Computed values

[rVV10] trigonal Ge2NiF6 (P-3) (remark: doubtful: the cell may not be fully relaxed; without LO-TO splitting): top zone-centre optical mode = 437 cm^-1
[DFT (PBEsol)] tetragonal NaInPbO4 (I-4) (remark: without LO-TO splitting): top zone-centre optical mode = 628 cm^-1